Computed values

* a-Al2O3 with a surface OH coverage of 7.2 per nm², Mo(CO)6 adsorbed on a full inhibitor layer of butylphosphonic acid (bound by BuPO3H2 + OH* → PC4H10O3* + H2O; 5.4 per nm²), less one molecule per cell,, in-plane cell area 1.11 nm², pressure of the gas 10 Pa: transition-state theory on ωB97M-V//r2SCAN+rVV10 (remark: not checked against measurements; one patch of a glass that a learned potential made; the reference layer relaxed to a lower form; the slab has a lower form; with estimated vibrations) log10 of the equilibrium fractional coverage by the intact molecule, ignoring reactions (250 °C) -6.5
* crystalline germanium (Fd-3m) with 3.4×10²⁰ cm⁻³ of aluminum impurities occupying 0.781% of the lattice sites, periodic neutral impurities, r2SCAN lattice of the undoped host, spin-orbit coupling neglected, conduction band minimum taken at the L point: TASK on r2SCAN geometries (remark: not checked against measurements) shift on doping of the lowest level into which the conduction band edge splits 0.019 eV, spectral weight of the lowest level into which the conduction band edge splits 75 %, shift on doping of the second-lowest level into which the conduction band edge splits 0.093 eV, spectral weight of the second-lowest level into which the conduction band edge splits 20 %
* MgO (magnesium oxide) in Fm-3m, Ti_Mg–v_Mg pair, lowest-energy state along the hop path: r2SCAN meta-GGA (remark: not checked against measurements) relaxation volume (charge 0) 0.8 Å³
* cubic Laves phase Cr2Ta, r2SCAN lattice parameters and atomic positions: PBEsol + Boltzmann transport with a constant mean free path (remark: the same calculation in r2SCAN missed its lab check) apparent carrier density from the size of the mean Hall coefficient at 295 K 6.90 ×10²² cm⁻³, Hall mobility at 295 K per nm of mean free path 0.899 cm²/(V s)